DFT results

Within r2SCAN+rVV10, Ba/W co-substituted HfO2 (monoclinic, P21/c) with cation fractions of 6.25% and 6.25%, respectively (fully relaxed Hf28Ba2W2O64 supercell, one special quasi-random structure) is found to have a Z*(Ba), mean of 2.93 e, a Z*(Hf), mean of 5.21 e, a Z*(W), mean of 6.95 e and a Z*(O), mean of -2.59 e.